Computed values

Hf2TiN2O3 (Amm2), neutral O vacancy (site 1 of 4), 48-atom cell, from the pure elements by vdW-DF (remark: doubtful: it includes the strain energy of another functional's geometry) -> formation energy 6.42 eV
ordered Ga0.5Al1.5NAs (#6), neutral Al antisite on the Ga site, 32-atom supercell by DFT-r2SCAN -> DOS near E_F (about ±0.4 eV) 0.027 states/eV per atom
Al11LaRh (#2) by DFT-r2SCAN -> DOS near E_F (about ±0.4 eV) 0.376 states/eV per atom
Mo4Ni3 (#191) by DFT-HSE06 -> DOS near E_F (about ±0.4 eV) 0.813 states/eV per atom, elastic modulus C11 306.2 GPa, elastic modulus C12 363.2 GPa, elastic modulus C13 142.7 GPa, elastic modulus C33 549.6 GPa, elastic modulus C44 96.41 GPa